DFT results

An O atom (bonded to 1 In and 2 Zn; 3.92 Å from the defect) at an O vacancy (charge 0; the missing O was bonded to 2 In and 1 Zn; nearest metals Zn at 1.6 Å, In at 1.9 Å, In at 2.5 Å, Ga at 3.0 Å and Ga at 3.5 Å) in a-InGaZnO₄ (low density, 4.75 g/cc) was studied in HSE06 on r2SCAN geometries (remark: such values missed their lab check; a learned potential made the glass), where its quadrupole coupling C_Q of ¹⁷O equals 5.59 MHz.